At the hybrid DFT (HSE06) level, vacant O site near the boundary between non-crystalline Al2O3 and non-crystalline InGaZn4O7 (0.7 Å into the amorphous Al2O3 from interface 1, total charge +1, reaction: H in the O vacancy → the vacancy + H on a nearby anion) (remark: one path at one site in one model; not checked against measurements) shows a forward barrier of 1.75 eV.